Computed values

Formula & System & Functional & Remark & E$_{b}$(H) referenced to H interstitial 4.7 Å inside a-InGaZnO$_{4}$, bound > 0, E$_{F}$ = E$_{V}$ of a-InGaZnO$_{4}$ [eV] & H dissociation energy to interstitial H 4.7 Å into a-InGaZnO$_{4}$, E$_{F}$ at mid-gap of a-InGaZnO$_{4}$ [eV] & Binding energy of H relative to interstitial H at 4.7 Å into the amorphous InGaZnO$_{4}$, positive for bound, E$_{F}$ at the a-InGaZnO$_{4}$ CBM [eV] \\
\hline
V_O with added H near the a-Al$_{2}$O$_{3}$/a-InGaZnO$_{4}$ interface & 6.4 Å into the amorphous InGaZnO4 from interface 1 & DFT (r2SCAN) & one site in one model; the defect moves or rebonds away from this site; a lower structure may be missing; the passivant doesn't stay bonded at the defect; includes a wider rearrangement of the stack; not checked against measurements & -0.46 & -0.46 & -0.46 \\